| compound | space group | system | functional | result |
|---|---|---|---|---|
| (110) NbMnRuIr surface | F-43m, No. 216 | 6.5 Å thick layer | DFT (PBEsol) | mean density of states in a window of roughly ±0.2 eV centred on E_F 0.786 states/eV per atom; spin polarization near E_F 26.09 %; maximum site-projected spin moment 3.812 μ_B |
| SrPd2GaSn | P4/nmm | - | vdW-DF3-opt1 | mean density of states in a window of roughly ±0.2 eV centred on E_F 0.578 states/eV per atom |